DFT results

Calculations on RaBa2Cu2O5 (Cmcm) with r2SCAN+U yield a total magnetic moment per atom of 0.00 μB per atom.

Calculations on hexagonal WTeSe (P6₃mc, #186) with HSE06+D3 yield a total magnetic moment per atom of 0.00 μB per atom.

Calculations on tetragonal MgFe₂As₂ (magnesium iron arsenide) (P4₂/nmc, #137) with r2SCAN meta-GGA yield a total magnetic moment per atom of 0.00 μB per atom.

Calculations on Na2ZnSnS4 (I-42m) with r2SCAN meta-GGA yield a total magnetic moment per atom of 0.00 μB per atom.

Calculations on orthorhombic Nb₂Mo₂O₁₁ (niobium molybdenum oxide) (Cmm2, #35) with r2SCAN+U yield a total magnetic moment per atom of 0.00 μB per atom.

With GGA-PBEsol, we obtain for trigonal Hf₃O (hafnium oxide) (P-31m, #162) a total magnetic moment per atom of 0.00 μB per atom.

With r2SCAN meta-GGA, we obtain for Ni2In-type Zr₂Al a total magnetic moment per atom of 0.00 μB per atom.

Calculations on LaSm2Th4N7 (P63/mmc) with r2SCAN meta-GGA (remark: 4f moments left out) yield a total magnetic moment per atom of 0.00 μB per atom.

Calculations on orthorhombic Zn₂CoMn₉N₁₂ (zinc cobalt manganese nitride) (Fmmm, #69) with r2SCAN meta-GGA yield a total magnetic moment per atom of 0.00 μB per atom.

Calculations on Ge3P4 (P-43m) with r2SCAN meta-GGA yield a total magnetic moment per atom of 0.00 μB per atom.

Calculations on monoclinic CsSm₅Te₈ (cesium samarium telluride) (C2/m, #12) with r2SCAN+rVV10 (remark: 4f moments left out) yield a total magnetic moment per atom of 0.00 μB per atom.

With r2SCAN+rVV10, we obtain for cubic CuSb₂ (copper antimonide) (Fm-3m, #225) a total magnetic moment per atom of 0.00 μB per atom.

With r2SCAN meta-GGA, we obtain for tetragonal Ba-Pd compound Ba₂Pd (P4₂/mnm, #136) a total magnetic moment per atom of 0.00 μB per atom.

With r2SCAN meta-GGA, we obtain for cubic YHF₂ (Fm-3m, #225) a total magnetic moment per atom of 0.00 μB per atom.

Calculations on scheelite-type ZrSiO₄ with HSE06 hybrid DFT yield a total magnetic moment per atom of 0.00 μB per atom.

Calculations on rhombohedral Sn₂SbAs (R-3m, #166) with GGA-PBEsol yield a total magnetic moment per atom of 0.00 μB per atom.

Calculations on tetragonal Mn₆AlSi (manganese aluminum silicide) (P4/mmm, #123) with r2SCAN meta-GGA yield a total magnetic moment per atom of 0.38 μB per atom.

With r2SCAN meta-GGA, we obtain for rhombohedral Al₂SiO₅ (R32, #155) a total magnetic moment per atom of 0.00 μB per atom.

With GGA-PBEsol, we obtain for tetragonal Pd-Cu-Be compound Pd₂Cu₅Be₅ (P4/nmm, #129) a total magnetic moment per atom of 0.00 μB per atom.

With r2SCAN+rVV10, we obtain for rhombohedral CaY₃Te₃I₂ (R3m, #160) a total magnetic moment per atom of 0.00 μB per atom.

With r2SCAN meta-GGA, we obtain for monoclinic YPO₄ (P2₁/c, #14) a total magnetic moment per atom of 0.00 μB per atom.

With r2SCAN+U, we obtain for tetragonal TiTaVO₆ (titanium tantalum vanadium oxide) (I4₁md, #109) (remark: the magnetic order is undecided) a total magnetic moment per atom of 0.22 μB per atom.

Calculations on monoclinic MoO(PO₄) (Cc, #9) with r2SCAN+U yield a total magnetic moment per atom of 0.00 μB per atom.

Calculations on BeSiSe3 (Cc) with r2SCAN+rVV10 yield a total magnetic moment per atom of 0.00 μB per atom.